DFT results

dehydrated a-SiO2 surface carrying free OH groups (1.4 per nm²) alongside strained, exposed Si atoms, surface O atom (bonded to Si, and to Zr of the adsorbate; 0.4 Å below the adsorbate-free surface's top heavy atom) beside reacted Zr(NEtMe)4 (split into C9H24N3Zr (on O and Si) and C3H8N (on Si)), coverage = 0.69/nm2 | r2SCAN ΔSCF on r2SCAN+rVV10 geometries (remark: its lab check passed, but had no case like this; one small patch, and a learned potential made the glass; the surface is metastable, as it has a lower form; other products may be lower) | O 1s core-level binding energy (CLBE, from the surface's pre-adsorption vacuum level, aligned to one measured peak) 535.34 eV | ΔBE(O 1s) vs. the substrate peak -2.83 eV | ΔBE_initial(O 1s) vs. substrate peak -1.92 eV | relaxation contribution to the O 1s chemical shift with respect to the substrate peak -0.91 eV
clean α-Al2O3(0001) surface, surface O atom (bonded to 2 Al, and to Si of the adsorbate; 0.3 Å above the adsorbate-free surface's top heavy atom) beside intact adsorbed SiH2(NHtBu)2, coverage = 0.73/nm2 | HSE06 ΔSCF on r2SCAN+rVV10 geometries (remark: its lab check passed, but had no case like this; partly dissociated, with a bond stretched by over 18%; a bond of the surface opens) | O 1s core-level binding energy (CLBE, from the surface's pre-adsorption vacuum level, aligned to one measured peak) 536.62 eV | ΔBE(O 1s) vs. the substrate peak 1.39 eV
hydroxylated m-HfO2(-111) with terminal and bridging OH coverages of 2.3 and 2.3 nm⁻², O atom (in C5MoO5; bonded to C; O-C 1.15 Å) of the adsorbed product of the step Mo(CO)6 → Mo(CO)5* + CO, coverage = 0.76/nm2 | HSE06 ΔSCF on r2SCAN+rVV10 geometries (remark: its lab check passed, but had no case like this; the product may have lower forms) | O 1s core-level binding energy (CLBE, from the surface's pre-adsorption vacuum level, aligned to one measured peak) 537.77 eV | ΔBE(O 1s) vs. the substrate peak 2.57 eV